Calculated properties

[linear response in r2SCAN] MgAl3 [R-3m, rhombohedral], spin-orbit: if heavy: λep (r2SCAN, with any SOC correction) = 0.42
[DFT (r2SCAN)] La2Rh3Al9 [Cmcm, orthorhombic]: bulk elastic modulus = 116 GPa
[DFT (r2SCAN)] InAl3O6 [R3, rhombohedral]: magnetic moment per atom = 0.00 Bohr magnetons per atom
[r2SCAN+U] Ni6VO8 [Fm-3m, cubic]: D_calc = 6.05 g cm⁻³
[hybrid DFT (HSE06)] zirconium titanate [P2/c, monoclinic]: cell volume per atom = 10.5 Å3/atom
[DFT (r2SCAN)] palladium(II) fluoride [Pa-3, cubic], temperature: 300: τ_4ph⁻¹/τ_tot⁻¹ for heat-carrying modes (r2SCAN-BTE, T = 300 K) = 11.1 %, r2SCAN BTE mean free path Λ50 at 50% thermal conductivity accumulation at 300 K = 29.0 nm
[DFT (r2SCAN)] Zr7MnCo12CuSn7 [F-43m]: theoretical Eg = 0.00 eV
[r2SCAN+rVV10] Li2Sr5Ca10Si4S18 [P3m1, trigonal], (0001) face: γ_surf = 0.50 J/m2
[Ziman's formula (on r2SCAN's electron-phonon coupling, with PBEsol's spin-orbit correction)] Sc2HfTaCN3 [P4mm], spin-orbit: if heavy: relative increase in electron-phonon resistivity with temperature at 300 K in r²SCAN (spin-orbit correction included, if any) = 0.425 % per K
[DFT (r2SCAN)] Sn3W2O9 [P63/m]: cell volume per atom = 19.6 Å3/atom
[r2SCAN+rVV10] KMoO2F [P3_121, trigonal]: maximum atomic magnetic moment μ_max = 1.10 μ_B, magnetization = 0.00 T, abs(P(EF)) = 86 %, energy by which FM order is favored over the best competing order = -93 meV per magnetic atom
[DFT (r2SCAN)] D022-TiGa3: E_form = -0.40 eV/atom
[a photodiode's simulation (drift-diffusion, with HSE06's gap and AMSET on r2SCAN's bands)] InGaS2 [R3m, rhombohedral], wavelength: 355, thickness: 2000, diameter: 50, bias: 3, gap: HSE06, bands: semilocal: photodiode cut-off frequency = 9.79 GHz, quantum efficiency at a wavelength of 355 nm = 100 %, bandwidth-efficiency product = 9.79 GHz, saturation photocurrent density = 476.0 A/cm²
[r2SCAN+D4] La2HAsO2 [Cmcm, orthorhombic]: cell volume per atom = 17.9 Å3/atom
[AMSET without the carriers' screening of phonons (r2SCAN's bands fitted to HSE06's, with spin-orbit coupling)] As2Te2Se [P2_1/c, monoclinic], temperature: 600, bands: hse06, carriers: electrons, doping: 19: μe (AMSET, 600 K) = 35 cm²/Vs, AMSET electron mobility along the second-best axis at 600 K = 30 cm²/Vs, ratio of POP to total scattering rate for electrons in the pristine crystal at T = 600 K = 85 %, 1/τ_POP (electrons, pure crystal, 600 K) = 61.3 per ps, electron mobility at n = 10¹⁹ cm⁻³ and 600 K (AMSET) = 27 cm²/Vs, electrical conductivity at an electron concentration of 10¹⁹ cm⁻³ and 600 K (AMSET) = 43 S/cm
[DFT (r2SCAN)] W2CuAl5 [P-4m2, tetragonal]: magnetic moment per atom = 0.00 Bohr magnetons per atom
[DFT (r2SCAN)] Ca2AuBi [P2_1/m, monoclinic]: magnetic moment per atom = 0.00 Bohr magnetons per atom
[hybrid DFT (HSE06)] LaSbSiO6 [P-6c2]: theoretical smallest direct gap = 6.09 eV, D_calc = 5.66 g cm⁻³, energy above the convex hull of competing phases = 36 meV per atom
[HSE06 with spin-orbit coupling] TlSbSe2 [R-3m, rhombohedral]: SOC-included electronic gap at the HSE06 level = 0.07 eV, E_inv (HSE06, negative for inverted bands) = -0.07 eV, topological energy gap from the HSE06 hybrid functional = 0.07 eV
[DFT (r2SCAN)] TiTa2Nb3Sn2 [C2, monoclinic]: magnetic moment per atom = 0.00 Bohr magnetons per atom
[DFT (r2SCAN)] LiMgCoNiGe2 [Pmm2, orthorhombic]: magnetic moment per atom = 0.00 Bohr magnetons per atom
[r2SCAN+rVV10] CsXeF5 [Pnma, orthorhombic], (2 1 0) face: γ_surf = 0.23 J/m2
[DFT (r2SCAN)] Be12Si8BAsO24 [P-43m, cubic]: cell volume per atom = 9.5 Å3/atom
[DFT (r2SCAN)] V4SiC3 [P6_3/mmc, hexagonal], (10-10) face: γ_surf = 1.72 J/m2